Calculated properties

With PBEsol on HSE06 geometries, we obtain for the N vacancy adjacent to interstitial H in beta-trisilicon tetranitride (charge +1, spin 1/2, on the N site with 3 Si at a mean 1.73 Å, about Cs symmetry, nucleus: Si with 3 N at 1.69 to 1.71 Å, 3.1 Å from the atom with the most spin) (remark: this charge is never the stable one) a net spin on the atom (in its Voronoi cell) of 0.153 electrons.

With DFT-PBEsol, we obtain for Ta on Co's site next to a vacancy of Co in hcp Co (P63/mmc) (in the lowest form on its migration path) a local moment on the solute of -0.4 μB and a change in the total moment from the defect of -6.6 μB.

Calculations on a Ga atom (bonded to 4 O at 1.80 to 1.88 Å) in amorphous multicomponent oxide with In, Ga and Zn cations in a mole ratio of 2:2:1 (non-defective cell, melt-quench realization 8) with r2SCAN with semicore states (remark: such values missed their lab check; a learned potential made the glass) yield a quadrupole coupling C_Q of ⁷¹Ga of -18.3 MHz.

Calculations on a Ga atom (bonded to 4 O; 2.48 Å from the defect) at interstitial H (charge -1; as a hydroxyl; nearest metals Ga at 2.5 Å, Ga at 2.5 Å, Zn at 2.5 Å, Zn at 2.6 Å and Zn at 2.8 Å) in amorphous gallium-zinc oxide (1:1 Ga:Zn) with LAK on r2SCAN geometries (remark: such values missed their lab check; a learned potential made the glass; metals trap two of the electrons, and in HSE06 such forms are almost never as stable as charge +1) yield a quadrupole coupling C_Q of ⁷¹Ga of -18.4 MHz.

Calculations on a freestanding 1.29 nm (100) film of NiAl (nickel monoaluminide) (Pm-3m) (9-atomic-layer slab, Al termination on both surfaces, ordered F overlayer adsorbed on the upper one at a coverage of 6.1 atoms/nm², 300 K, current ∥ [010]) with PBEsol on rescaled r2SCAN geometries (remark: not checked against measurements) yield a ballistic conductance per width (Fermi level shifted by -0.2 eV) of 15.6 G₀/nm, a ballistic conductance per width (Fermi level shifted by -0.1 eV) of 15.3 G₀/nm, a ballistic conductance per width (Fermi level shifted by +0.1 eV) of 15.5 G₀/nm and a ballistic conductance per width (Fermi level shifted by +0.2 eV) of 14.1 G₀/nm.

With PBEsol ΔSCF on r2SCAN geometries, we obtain for a P atom occupying a Si lattice site adjacent to interstitial H in 4H-carborundum (4H polytype, charge 0, on the Si site with 4 C at 1.89 to 1.90 Å, atom: P with 1 H at 1.58 Å and 4 C at 1.84 to 1.98 Å, part of the defect) (remark: such values missed their lab check, which had only other elements) a core-level P 2p binding-energy shift (relative to P on Si's site at charge +1) of -0.81 eV.

With scalar-relativistic Hartree-Fock, we obtain for a pair of neutral Si and Cs atoms in vacuum (head-on approach along the lowest potential curve found, at the stated c.m. energy) (remark: not checked against measurements) a distance of closest approach (at 1 eV) of 2.477 Å, a distance of closest approach (at 3 eV) of 2.203 Å, a distance of closest approach (at 10 eV) of 1.805 Å, a distance of closest approach (at 30 eV) of 1.481 Å, a distance of closest approach (at 100 eV) of 1.130 Å and a distance of closest approach (at 300 eV) of 0.823 Å.

Calculations on gaseous NbBr5 (name: niobium pentabromide) with ωB97X-D3(BJ) yield a Hirshfeld charge on the Nb atom of 0.61 e, a least positive Hirshfeld charge on one Br atom of -0.16 e and a most positive Hirshfeld charge on one Br atom of -0.10 e.

Calculations on the gas-phase dissociation HfCpF3 → HfCpF2 + F with ωB97M-V//ωB97X-D3(BJ) (remark: not checked against measurements) yield a bond dissociation energy at 0 K of 6.76 eV.

Calculations on an O atom (bonded to 4 Zn; 2.87 Å from the defect) at interstitial H (charge -1; as a hydroxyl; nearest metals Zn at 2.5 Å, Zn at 2.5 Å, Zn at 2.6 Å, Zn at 2.6 Å and In at 2.7 Å) in amorphous indium-zinc oxide (1:2 In:Zn) with HSE06 on r2SCAN geometries (remark: such values missed their lab check; a learned potential made the glass; it may ionize in a larger cell; metals trap two of the electrons, and in HSE06 such forms are almost never as stable as charge +1) yield a quadrupole coupling C_Q of ¹⁷O of -1.87 MHz.

With DFT (r2SCAN), we obtain for an O atom (bonded to 1 In, 1 Ga and 2 Zn; 3.74 Å from the defect) at an O vacancy (charge 0; the missing O was bonded to 1 In and 2 Zn; nearest metals In at 1.8 Å, Zn at 1.8 Å, Zn at 2.2 Å, Zn at 2.8 Å and In at 3.4 Å) in amorphous multicomponent oxide with In, Ga and Zn cations in a mole ratio of 1:1:2 (remark: such values missed their lab check; a learned potential made the glass) a quadrupole coupling C_Q of ¹⁷O of -3.27 MHz and a field-gradient asymmetry η of 0.45.

With rev-vdW-DF2//r2SCAN+rVV10, we obtain for the reaction Ru(tmm)(CO)3 → Ru(tmm)(CO)2* + CO (Ru(tmm)(CO)3 = tricarbonyl(trimethylenemethane)ruthenium) at a full inhibitor layer of aniline (bound by aniline + OH* → C6H6N* + H2O; 4.2 per nm²), less one molecule per cell, on amorphous HfO2 surface with an OH density of 6.7 nm⁻² (lateral cell area: 1.19 nm²) (remark: not checked against measurements; from a constrained structure, not a true saddle; one patch of a glass that a learned potential made) a transition-state energy (relative to the separated reactants) of 2.16 eV, an activation barrier (from the adsorbed state) of 2.47 eV and a shift of the transition-state energy by the inhibitor (inhibited less uninhibited surface, each at its best site) of 1.27 eV.

Calculations on interstitial Cu in diamond cubic Si (Fd-3m) (in the growth that favours it most, with chemical potentials relative to the elements of -0.1 eV for Cu) with r2SCAN with HSE06 band edges (remark: a lower state may be missing) yield a formation energy with Fermi level at valence band top (charge +1) of 0.97 eV, a formation energy with Fermi level at valence band top (charge 0) of 2.02 eV and a formation energy with Fermi level in mid gap of 1.54 eV.

With ωB97X-D3(BJ), we obtain for gaseous InCl3(OH2)⁺ (doublet, cation of: aquatrichloroindium) a shortest In-Cl distance (center to ligand) of 2.237 Å, a longest In-Cl distance (center to ligand) of 2.383 Å, a In-O distance of 2.195 Å, a smallest Cl-In-Cl angle of 68 degrees, a largest Cl-In-Cl angle of 139 degrees and a smallest Cl-In-O angle of 100 degrees.

With unimolecular rate theory on CCSD(T)//PBE0-D3(BJ), we obtain for gaseous Ir(hfac)(CO)2 (10 Pa in 100 Pa of N2, hfac: hexafluoroacetylacetonate) (remark: the same calculation in ωB97M-V missed its lab check on main-group rates) a log10 of an upper bound on the total one-step unimolecular decomposition rate in s⁻¹ (100 °C) of -21.4, a log10 of an upper bound on the total one-step unimolecular decomposition rate in s⁻¹ (200 °C) of -13.0, a log10 of an upper bound on the total one-step unimolecular decomposition rate in s⁻¹ (300 °C) of -7.5, a log10 of an upper bound on the total one-step unimolecular decomposition rate in s⁻¹ (400 °C) of -3.6 and a temperature at which an upper bound on the total one-step unimolecular decomposition rate reaches 0.01 s⁻¹ of 455 °C.

Calculations on gaseous Sn(thd)2 (thd: 2,2,6,6-tetramethyl-3,5-heptanedionato) with PBE0-D3(BJ) yield a shortest Sn-O distance (centre to ligand) of 2.136 Å, a longest Sn-O distance (centre to ligand) of 2.261 Å, an intrinsic atomic orbital charge on the central Sn of 0.98 e and a Bader charge on the central Sn of 1.46 e.